Crystal  Symmetry  Case  Theory  Result
monoclinic TaRuSi  P2$_{1}$/m  (010)-oriented surface, 3.7 Å thin film  DFT-PBEsol  work function 4.5 eV
rhombohedral MgZn$_{4}$S$_{4}$Te  R3m  -  PBEsol+D3(BJ)  formation energy -0.8 eV/atom
monoclinic Y$_{4}$AuGaO  P2$_{1}$/m  neutral V$_{Au}$, 28-atom cell, chemical potentials of the pure elements  DFT-PBEsol  formation energy 3.0 eV
monoclinic ScPdIn$_{2}$  C2/m  -  DFT (r2SCAN)  lattice constant a 6.389 Å; lattice constant b 6.389 Å; lattice constant c 8.543 Å; density 7.824 g/cm³; mean distance to the nearest neighbour 2.890 Å; β of the conventional cell 111.9 °
orthorhombic Nb$_{2}$Ru  Fmmm  -  DFT (r2SCAN)  shear modulus (Hill average) 65.09 GPa; Young's modulus (Hill average) 178.2 GPa; Poisson's ratio (Hill average) 0.369; longitudinal speed of sound in a polycrystal 5.712 km/s; transverse speed of sound in a polycrystal 2.603 km/s; elastic Debye temperature 342.9 K
rhombohedral Au$_{3}$Sb$_{2}$  R$\bar{3}$m  -  hybrid DFT (HSE06)  density of states within about 0.2 eV of the Fermi level 0.401 states/eV per atom
monoclinic CuCd$_{2}$GaS$_{4}$  Cm  (010)-oriented surface, 7.8 Å thin film  SevenNet-0 (machine-learned potential)  surface energy 0.2 J/m2
monoclinic CoPt$_{4}$Cu$_{7}$  P2/m  -  DFT-PBEsol  net magnetic moment 0.2 μB/atom